DFT results

Co-substituted m-phase HfO2 (P21/c) with a Co cation fraction of 3.12% and a compensating O-vacancy fraction of 1.56%, stress-free, one quasi-random Hf31CoO63 cell by GGA-PBEsol (remark: not checked against measurements) => energy referenced to the polar Pca21 structure -62.2 meV per formula unit
antipolar Pbca phase of ZrO2 with Sb substituted on 6.25% of the cation sites and 1.56% of the O sites vacant for charge compensation, stress-free, one quasi-random Zr30Sb2O63 cell by LDA (remark: not checked against measurements) => energy referenced to the polar Pca21 structure -4.7 meV per formula unit
Y-substituted m-phase ZrO2 (P21/c) with an Y cation fraction of 12.5% and a compensating O-vacancy fraction of 3.12%, stress-free, one quasi-random Zr28Y4O62 cell by LDA (remark: not checked against measurements; a more distorted form of the stress-free polar phase is lower) => energy referenced to the polar Pca21 structure -31.2 meV per formula unit
antipolar orthorhombic (Pbca) ZrO2 with Ge on 6.25% of the cation sites, with the dopants filling adjacent cation planes in turn, normal to the polar phase's c axis, stress-free, Zr30Ge2O64 cell by r²SCAN (remark: not checked against measurements) => energy referenced to the polar Pca21 structure 31.3 meV per formula unit
monoclinic (P21/c) Hf0.5Zr0.5O2 with Al on 12.5% of the cation sites and compensating vacancies on 3.12% of the O sites, stress-free, one quasi-random Hf14Zr14Al4O62 cell by GGA-PBEsol (remark: not checked against measurements; the polar phase is strongly distorted; a more distorted form of the stress-free polar phase is lower) => energy referenced to the polar Pca21 structure -63.6 meV per formula unit
manganese-doped tetragonal Hf0.5Zr0.5O2 (space group P42/nmc) with Mn on 3.12% of its cation sites and compensating vacancies on 1.56% of its O sites, stress-free, one quasi-random Zr16Hf15MnO63 cell by LDA (remark: the same calculation in r2SCAN+rVV10 missed its lab check) => energy referenced to the polar Pca21 structure 25.7 meV per formula unit
P21/c Hf0.5Zr0.5O2 co-doped with 6.25% Gd and 6.25% Ga on the cation sublattice, charge-compensated by vacancies on 3.12% of O sites, stress-free, one quasi-random Hf14Zr14Gd2Ga2O62 cell by LDA (remark: not checked against measurements) => energy referenced to the polar Pca21 structure -23.7 meV per formula unit
monoclinic (P21/c) Hf0.5Zr0.5O2 with Y on 6.25% of the cation sites, compensating vacancies on 1.56% of the O sites and uncompensated vacancies on 1.56% of the O sites, stress-free, one quasi-random Hf15Zr15Y2O62 cell by LDA (remark: not checked against measurements) => energy referenced to the polar Pca21 structure -27.6 meV per formula unit
ZrO2 in the P21/c phase with Ce/(total cations) = 12.5% and the dopants filling adjacent cation sheets one at a time perpendicular to the polar cell's a axis, stress-free, Zr28Ce4O64 cell by GGA-PBEsol (remark: not checked against measurements) => energy referenced to the polar Pca21 structure -35.1 meV per formula unit
cobalt-doped tetragonal Hf0.5Zr0.5O2 (space group P42/nmc) with Co on 6.25% of its cation sites and compensating vacancies on 3.12% of its O sites, stress-free, one quasi-random Hf15Zr15Co2O62 cell by HSE06 on r2SCAN+rVV10 geometries (remark: the same calculation in r2SCAN+rVV10 missed its lab check) => energy referenced to the polar Pca21 structure 5.2 meV per formula unit
monoclinic (P21/c) ZrO2 with Sr on 9.38% of the cation sites and compensating vacancies on 4.69% of the O sites, stress-free, one quasi-random Zr29Sr3O61 cell by r²SCAN (remark: not checked against measurements) => energy referenced to the polar Pca21 structure -23.3 meV per formula unit
P21/c Hf0.5Zr0.5O2 with 3.12% of the cations replaced by Ga and 3.12% by Ta, stress-free, one quasi-random Hf15Zr15GaTaO64 cell by HSE06 on r2SCAN+rVV10 geometries (remark: not checked against measurements) => energy referenced to the polar Pca21 structure -65.3 meV per formula unit